Computed values

Task: estimate the HSE06 hybrid DFT result for the (010) facet of Au-Sn-Bi compound Au₄Sn₂Bi₃ (space group C2/m) (t_film = 6.3 Å) (remark: doubtful: it includes the strain energy of another functional's geometry).
Answer: surface energy γ 0.5 J/m^2

Q: What does r2SCAN+SOC give for the (10-10) surface of Ba2MgF6 (space group P-3m1) (5.0 Å film)?
A: The ionization energy is 5.8 eV.

Task: estimate the HSE12s result for Ba₃NbFe₂O₉ (barium niobium iron oxide) (space group P3̄m1).
Answer: maximum spin magnetic moment on a single atom 4.164 μB

Q: What does r2SCAN meta-GGA give for the (110) facet of La-Y-Cu compound LaY₂Cu (space group P4/mmm) (t_film = 7.4 Å)?
A: The work function is 3.0 eV.

Q: What does r2SCAN meta-GGA give for BiSb₃W₂O₁₂ (space group Cm) (remark: doubtful: it includes the strain energy of another functional's geometry)?
A: The alloy formation enthalpy from the C2/m parent compounds Bi₂WO₆ and Sb₂WO₆ is 7.897 meV per atom.

Task: estimate the r2SCAN meta-GGA result for Al2NP (space group P-4m2).
Answer: a 3.481 Å and c 4.886 Å

Q: What does DFT (PBEsol) give for the (010) facet of Mn-Ir compound MnIr₅ (space group Cmmm) (t_film = 22.7 Å)?
A: The surface energy γ is 3.2 J/m^2.

Task: estimate the DFT (PBEsol) result for nitrogen-site silicon (Si(N)) (site 2 of 3) in Al₄N₃P (space group Pm) (1 in every 12 substituted).
Answer: total spin magnetic moment of the cell 1 μB and maximum spin magnetic moment on a single atom 0.167 μB

Task: estimate the DFT (PBEsol) result for tin-site gallium (Ga(Sn)) (next to 3 In, 4 Ni and 2 Rh) in Rh-Ni-In-Sn compound RhNi₅In₃Sn₃ (space group Pmm2) (1 in every 6 substituted).
Answer: D(E) averaged from about 0.4 eV below to about 0.4 eV above EF 0.483 states/eV per atom

Q: What does DFT-LDA give for the ordered Mg₀.₂₅Zn₀.₇₅Te (112̄0) surface (space group P3m1) (t_film = 8.7 Å)?
A: The ionization energy is 5.7 eV.

Task: estimate the DFT (PBEsol) result for Mn substituting for Rh in L12 TaRh3 (space group Pm-3m) (1 in 24).
Answer: substitutional energy 0.8 eV

Task: estimate the HISS result for Zn2CrAl3O8 (space group R-3m).
Answer: computed largest energy gap near the Fermi level 6.501 eV, computed energy of the lowest unoccupied state relative to the highest occupied state 6.501 eV and maximum spin magnetic moment on a single atom 2.628 μB